Computed values

[WC] hcp cadmium, at 4.5 GPa: density of states within about 0.2 eV of the Fermi level = 0.242 states/eV per atom
[HSE] In5GaTe8 (I-4) (remark: doubtful: it includes the strain energy of another functional's geometry): formation energy = -0.32 eV per atom
[SCAN] YLuLa2O6 (P-3m1): formation energy = -3.58 eV per atom
[HSEsol] orthorhombic Si7C (Pmm2): computed band gap = 0.00 eV